Compound	Case	Functional	Remark	Result
gas-phase dissociative electron attachment e⁻ + TeMeBr → TeMe + Br⁻	-	PBE0-D3(BJ)//ωB97X-D3(BJ)	not checked against measurements	thermochemical threshold energy at 0 K -1.05 eV
a-HfO2 (6.7 OH/nm²)	reaction OH* + PhSH → SPh* + H2O (PhSH = benzenethiol), 1.19 nm² of surface per supercell	rev-vdW-DF2//r2SCAN+rVV10	r2SCAN+rVV10 missed its lab check on barriers; an approximate top, which may be no true saddle; one patch of a glass that a learned potential made	activation barrier (from the adsorbed state) 0.11 eV; transition-state energy (relative to the separated reactants) -0.79 eV
V_O–H complex with a single H in a-InGaZnO4 (quenched at 3 K/ps)	charge -1, H coordinated by 2 In (1.80 Å, 2.16 Å), nearest-neighbour O of H at 2.42 Å	r2SCAN	a learned potential made the glass; this method's wavenumbers just missed their lab check	highest harmonic wavenumber of H 1612 cm-1; Bader charge of H -0.47 e
(101)-oriented α-cristobalite SiO2 with a single-silanol surface concentration of 4.9 × 10¹⁴ cm⁻²	surface O atom (bonded to H and Si, and to Hf of the adsorbate; level with the adsorbate-free surface's top heavy atom) beside the adsorbed product of the step O-Hf(NEt2)3* + H2O → O-Hf(NEt2)2(OH)* + HNEt2 (earlier: Hf(NEt2)4 binds at O-H and loses NEt2 as HNEt2), coverage 0.61 × 10¹⁴ cm⁻²	r2SCAN+rVV10	the product may have lower forms	bond length O-H 0.97 Å; bond length O-Si 1.65 Å; bond length O-Hf (to the adsorbate) 2.54 Å
N2 on NH/Mo(110) at a precoverage of 12.5 NH/nm²	slab area 1.12 × 10⁻¹⁴ cm² per cell	optB88-vdW//rev-vdW-DF2	the same calculation in rev-vdW-DF2 missed its lab check on clean surfaces	adsorption energy (negative if bound) -0.59 eV; change in adsorption energy from the clean surface (positive if weaker) 0.91 eV
Al(CH3CH(CH2)CH3)F/RhAl(110) (Al/Rh termination)	-	RPBE//rev-vdW-DF2	the same calculation in rev-vdW-DF2 missed its lab check	formation energy (against Al(s), CH4(g), HF(g) and H2(g)) 0.77 eV
gaseous Sn(vinyl)3	name: trivinyltin	ωB97X-D3(BJ)	-	zero-point energy 3.425 eV
asymmetric 57° (6 -1 -5 -9)/(-2 5 -3 -11) grain boundary in hcp Ru	-	r2SCAN	-	excess volume per area 0.29 Å; shortest Ru-Ru distance 2.35 Å
fourth intermediate in the aqueous cleavage of the Si-N bond of SiF3-NHSiH3 (a cluster model of silicon nitride) by water (helped by NH3)	3 further explicit waters, etchant at 1 mol/L, associative path; at this point: adduct	ωB97M-V/SMD//B3LYP-D4	-	Si-N Wiberg bond order (bond to the leaving group) 0.36; intrinsic atomic orbital charge on the central Si 1.97 e; intrinsic atomic orbital charge on the leaving N -0.95 e; Si-O Wiberg bond order (new bond) 0.90
bare NiAl(110)	C atom (bonded to 3 H and C) of intact adsorbed EtOH, coverage 1.08 per nm²	r2SCAN ΔSCF on r2SCAN+rVV10 geometries	its lab check passed, but had no case like this; the hole is probably overscreened in this small cell	core-level C 1s binding energy (from the Fermi level, calibrated to one measured line) 285.61 eV
water-induced Ga–As bond scission in aqueous Ga(OH)2(H2O)-AsH2 (a molecular model of GaAs)	4 extra explicit H2O, pure water, hydrolysis reaction	ωB97M-V/SMD//B3LYP-D4	this method missed its lab check; the metal has fewer neighbors than in many solids, so may react far more easily than its film; the metal may hold too few waters; ωB97M-V's barriers on metals are below measured ones	gas-phase electronic part of the Gibbs energy barrier at 25 °C 115.6 kJ/mol; continuum solvation part of the Gibbs energy barrier at 25 °C -24.6 kJ/mol; zero-point part of the Gibbs energy barrier at 25 °C -13.4 kJ/mol; thermal enthalpy part of the Gibbs energy barrier at 25 °C -2.1 kJ/mol; entropic (-TΔS) part of the Gibbs energy barrier at 25 °C 5.7 kJ/mol
otherwise H-terminated Si(110)	band of the bend of SiH bonded to three Si (mixed with the bend of H bonded to Ge and Si; 2 modes per cell) at the reacting site after the step GeH3* → GeH* + H2(g) (at two bonded surface atoms (Si-GeH3 and Si-H)), computational cell 1.3 nm² in area	r2SCAN+rVV10	the product may have lower forms	harmonic wavenumber of the band's lowest mode 603 cm-1; harmonic wavenumber of the band's highest mode 635 cm-1